Calculated properties

Calculations on TaNiAs (space group P-62m) with PBEsol yield a formation energy from the elements of -0.42 eV per atom.
Calculations on layered perovskite Sr2VO4 ((001) biaxial strain, ε_∥ = +3%, ε_⊥ = 0) with LDA yield a mean density of states in a window of roughly ±0.2 eV centred on E_F of 0.434 states/eV per atom, a spin polarization near E_F of 80.37 % and a largest on-site spin moment of 0.638 Bohr magnetons.
Calculations on WPt2Ni (space group I4/mmm) (on the lattice of TaPt2Ni) with HSE06 yield a mean density of states in a window of roughly ±0.2 eV centred on E_F of 0.424 states/eV per atom, a spin polarization near E_F of 23.41 % and a largest on-site spin moment of 0.341 Bohr magnetons.
Calculations on In3AlP2As2 (space group Amm2) with PET-OMAD-S (machine-learned potential) yield a volume of 25.4 Å³ per atom.
With PET-MAD-S 1.6 (machine-learned potential), we obtain for Cd5Se4Te (space group I4/mmm) a Hill shear modulus of 29.31 GPa, a VRH-averaged elastic modulus E of 75.52 GPa, a C11 of 97.24 GPa, a C12 of 44.21 GPa, a C13 of 37.14 GPa and a C33 of 103.8 GPa.
With PBEsol, we obtain for KCdP (space group P-6m2) (remark: without LO-TO splitting) a highest phonon wavenumber at q = 0 (without LO–TO splitting) of 282 1/cm.
Calculations on delafossite copper aluminum oxide (space group R-3m) ((10-10)-plane biaxial strain: +2%) with HSE06+BSE (remark: doubtful: the reference from which the result counts may be unsound) yield an electron–hole binding energy of the lowest direct excitonic state of 0.741 eV.
Calculations on CoNi2 (space group I4/mmm) with PBEsol yield a polycrystalline P-wave velocity of 6.505 km s⁻¹, a polycrystalline shear wave velocity of 3.594 km s⁻¹ and a Debye temperature (elastic) of 546.4 K.
With PBEsol, we obtain for chalcopyrite CdSnAs2 (space group I-42d) (+1.6% biaxial strain in the (110) plane) a ΔE vs. the undeformed cell of 4.383 meV per atom and an average in-plane stress (tensile positive) of 1.544 GPa.
With MS0, we obtain for La2PTe (space group P4/mmm) (at the lattice parameters of La2AsTe) a mean density of states in a window of roughly ±0.2 eV centred on E_F of 0.379 states/eV per atom and an average v_F of 6.925 10⁵ m/s.
Calculations on ZrCo3Si2 (space group P6/mmm) with HSE06 yield a formation energy from the elements of -0.45 eV per atom.
With HSE06, we obtain for W4CuGa (space group I422) a volume of 14.8 Å³ per atom.
Calculations on t-zirconia (at 10 gigapascals) with r2SCAN yield a C33 of 401.9 GPa, a C44 of 57.79 GPa, a Poisson's ratio (Voigt–Reuss–Hill average) of 0.315, a polycrystalline P-wave velocity of 7.742 km s⁻¹, a polycrystalline shear wave velocity of 4.027 km s⁻¹ and a Debye temperature (elastic) of 607.3 K. Experimentally, ZrO2 (P42/nmc) at ambient pressure has a Poisson's ratio of 0.31 (298 K, partially stabilised with 3 mol% Y2O3). Experimentally, ZrO2 (phase not stated) at ambient pressure has a longitudinal speed of sound of 7020 m/s (ceramic, sample density 5.70 g/cm3) and a transverse speed of sound of 3660 m/s, or 3.66 km/s (ceramic, sample density 5.70 g/cm3).
With SevenNet-l3i5 (machine-learned potential), we obtain for MoRh6Ga (space group P4/mmm) a K_0 of 248 GPa.
Calculations on TiAg3 (space group P63/mmc) ((0001)-plane biaxial strain: +2%) with r2SCAN yield a mean density of states in a window of roughly ±0.2 eV centred on E_F of 0.713 states/eV per atom, a spin polarization near E_F of 34.18 % and a largest on-site spin moment of 1.278 Bohr magnetons.
With PBEsol0, we obtain for Cd2HgSTe2 (space group I-4m2) a computed direct gap E_g,dir of 1.281 eV.